| formula | symmetry | case | functional | remark | result | observed |
|---|---|---|---|---|---|---|
| TaPt4 | I4/m | - | r²SCAN | - | volume per atom 16 Å³ per atom | - |
| CuMgVO4 | Cmcm | - | r²SCAN | - | density 4.39 g/cm³; energy above the lowest-energy combination of other phases 19 meV per atom; E_coh 5.37 eV/atom | - |
| Sr2Mn2O5 | Pbam | - | r²SCAN+U | - | shear modulus 81 GPa; modulus of elasticity 199 GPa | - |
| Ba3CaIr2O9 | P-3m1 | - | r²SCAN | the magnetic order is undecided | magnetic moment per atom 0.0 Bohr magnetons per atom | - |
| SrGe3S4 | Pm | - | an optimally tuned hybrid with spin-orbit coupling | - | calculated VBM–CBM gap 1.2 eV | - |
| Mg2In2Te5 | C2 | - | r²SCAN+rVV10 | - | ΔEf -0.7 eV/atom | - |
| Zn3SeS2 | Cc | Zn_{i} defect | the study of a defect in DD-RSH-CAM (with r²SCAN's lattice and size correction) | - | EC − ED (DD-RSH-CAM) 0.70 eV; DD-RSH-CAM depth of the defect's deepest level from the nearer band edge 0.70 eV | - |
| Aurivillius-phase calcium bismuth tantalate | Cmc2_1 | - | HSE | - | calculated smallest direct gap 4.32 eV | - |
| cadmium cyanamide | R-3m | - | HSE06 with spin-orbit coupling where it matters, at 300 K | - | m*_DOS,e (HSE06) 1.47 mₑ | - |
| double perovskite Ba2NiMoO6 | Fm-3m | (100) surface | r²SCAN+U+rVV10 | from the mean of two faces 2.7 eV apart; about 1.8 eV less on a face of like energy | E_vac − E_VBM (semilocal DFT) 5.58 eV; CBM depth below vacuum (semi-local functional) 2.84 eV | - |
| LaAgO3 | R-3c | - | r²SCAN+rVV10 | - | volume per atom 13 Å³ per atom | - |
| MgFeIr | Cmcm | - | r²SCAN | - | ΔEf -0.3 eV/atom | - |
| 1T-germanium diiodide | - | - | the RPA on parting layers (on PBEsol's orbitals, with rev-vdW-DF2's spacing and relaxation) | - | exfoliation energy in the random phase approximation 12.6 meV/Å² | - |
| CaPd5Ge2 | I4/mmm | (101) surface | r²SCAN | - | surface formation energy 0.9 J m⁻² | - |
| KGd(CO3)2 | C2/c | - | r²SCAN | - | K0 57 GPa | - |
| (100) cubic zirconium carbide surface | - | - | GGA-PBEsol | - | surface formation energy 1.8 J m⁻² | ZrC (Fm-3m): mean surface energy 0.9 J/m² |
| SrNi2As2 | I4/mmm | - | r²SCAN | - | shear modulus 33 GPa; modulus of elasticity 85 GPa | - |
| Ho2In | P6_3/mmc | - | r²SCAN | - | ΔEf -0.5 eV/atom | - |
| Pt5Ge | C2/m | - | r²SCAN | - | shear modulus 53 GPa; modulus of elasticity 147 GPa | - |
| KLiTe | P4/nmm | - | HSE | - | calculated smallest direct gap 3.37 eV | - |
| Ag2HgSnTe4 | I-42m | neutral V_{Te} defect | r²SCAN+rVV10 | - | change in total cell magnetization due to one vacancy 0.00 Bohr magnetons | - |
| (112) TiPt2Cu surface | I4/mmm | - | the study of adsorption in HSE06 (starting from r²SCAN's structures) | - | hydrogen adsorption energy calculated with the HSE06 hybrid functional -0.54 eV; CO adsorption energy (HSE06) -1.29 eV; HSE06 adsorption energy difference E_ads(H) − E_ads(CO) 0.75 eV | - |
| Ba2Gd2O5 | P4mm | - | HSE | - | calculated VBM–CBM gap 3.9 eV | - |
| Ba3ZnGe2 | Pnma | - | r²SCAN+rVV10 | - | calculated VBM–CBM gap 0.0 eV | - |